compound & space group & theory & result \\
\hline
Mg5Cu & P4/mmm & r²SCAN & closest Mg–Cu contact distance 2.71 Å; minimum Mg–Mg interatomic distance 3.01 Å \\
Sr2Rh3PtAs4 & P-4m2 & r²SCAN & mean atomic volume 19.1 A^3/atom \\
Hf4Mn3Rh & P2/m & r²SCAN & average Bader volume per Hf atom 16.1 Å³; average Bader volume per Mn atom 17.8 Å³; average Bader volume per Rh atom 22.7 Å³ \\
Li3CeBi2 & P-3m1 & HSE & calculated E_g 0.43 eV \\